amorphous InGaZnO4, O atom (bonded to 1 In and 3 Zn at 1.90 to 2.26 Å), defect-free, quenched sample 3 | LAK on r²SCAN geometries (remark: such values missed their lab check; a learned potential made the glass) | ¹⁷O C_Q 2.38 MHz